Simulation summary

DFT (r2SCAN) run on Mg2Zn3CdSe2Te4 [C2] finished: mean separation ⟨d⟩ between zinc and its 4 closest neighbors = 2.607 Å, mean separation ⟨d⟩ between cadmium and its 4 closest neighbors = 2.800 Å
hybrid DFT (HSE06) run on monoclinic ZnCd5Se6 [C2, #5] finished: mean separation ⟨d⟩ between zinc and its 4 closest neighbors = 2.535 Å, mean separation ⟨d⟩ between cadmium and its 4 closest neighbors = 2.682 Å
DFT (r2SCAN) run on orthorhombic ordered Mg0.75Zn0.25Se [Amm2, #38] finished: mean separation ⟨d⟩ between zinc and its 4 closest neighbors = 2.486 Å
DFT (r2SCAN) run on orthorhombic CdZn2HgSTe3 [Amm2, #38] finished: mean separation ⟨d⟩ between zinc and its 4 closest neighbors = 2.594 Å
hybrid DFT (HSE06) run on triclinic Li2ZnCdIn2Se6 [P1, #1] finished: mean separation ⟨d⟩ between zinc and its 4 closest neighbors = 2.488 Å
DFT (r2SCAN) run on monoclinic MgHg2Zn3S6 [Cm, #8] finished: mean separation ⟨d⟩ between zinc and its 4 closest neighbors = 2.346 Å
DFT (r2SCAN) run on monoclinic CdMg3ZnS2Te3 [Cm, #8] finished: mean separation ⟨d⟩ between zinc and its 4 closest neighbors = 2.488 Å, mean separation ⟨d⟩ between magnesium and its 4 closest neighbors = 2.690 Å
DFT (r2SCAN) run on monoclinic ZnN6 [C2, #5] finished: mean separation ⟨d⟩ between zinc and its 4 closest neighbors = 1.997 Å
DFT (r2SCAN) run on monoclinic Zn2Hg2SeS2Te [Pm, #6] finished: mean separation ⟨d⟩ between zinc and its 4 closest neighbors = 2.485 Å
DFT (r2SCAN) run on Zn2CdGe3As6 [C2] finished: mean separation ⟨d⟩ between zinc and its 4 closest neighbors = 2.435 Å, mean separation ⟨d⟩ between cadmium and its 4 closest neighbors = 2.583 Å
hybrid DFT (HSE06) run on monoclinic Mg3ZnSe3Te [Cm, #8] finished: mean separation ⟨d⟩ between zinc and its 4 closest neighbors = 2.549 Å, mean separation ⟨d⟩ between magnesium and its 4 closest neighbors = 2.627 Å